First-principles data

| formula | method | remark | effective work function [eV] |
|---|---|---|---|
| MnNb/amorphous Al2O3 | r²SCAN | a learned potential made the glass; this method failed a lab check: effective work function on HfO₂ | 3.92 |
| ReSi/amorphous Al2O3 | r²SCAN | a learned potential made the glass; this method failed a lab check: effective work function on HfO₂ | 4.07 |
| Hf3Tl/amorphous Al2O3 | r²SCAN | a learned potential made the glass; this method failed a lab check: effective work function on HfO₂ | 3.88 |
| FeSr/amorphous Al2O3 | r²SCAN | a learned potential made the glass; this method failed a lab check: effective work function on HfO₂ | 3.29 |
| TaZr/amorphous HfSiO4 | r²SCAN | a learned potential made the glass; this method failed a lab check: effective work function on HfO₂ | 3.99 |
| Ba3Ca/amorphous HfO2 | r²SCAN | a learned potential made the glass; this method failed a lab check: effective work function on HfO₂ | 3.22 |
| Zr3Pb on amorphous Al2O3 | r²SCAN | a learned potential made the glass; this method failed a lab check: effective work function on HfO₂ | 3.84 |
| AuTc/amorphous ZrO2 | r²SCAN | a learned potential made the glass; this method failed a lab check: effective work function on HfO₂ | 4.45 |